Computed values

SiH3(NMe2) adsorbed on bare AlN(10-10), coverage 1.08 per nm², intact; ωB97M-V//r²SCAN+rVV10 (remark: not checked against measurements; at best metastable, as a reacted form is lower in r2SCAN+rVV10); ΔE_ads (negative means binding) -2.18 eV
Co(CO)3(NO)/m-HfO2(-111) adsorption system, fluorinated surface with 18.3 fluorine atoms/nm², coverage 0.76 per nm², intact; RPBE-D3//r²SCAN+rVV10 (remark: not checked against measurements; the surface is metastable, as it has a lower form); ΔE_ads (negative means binding) -0.43 eV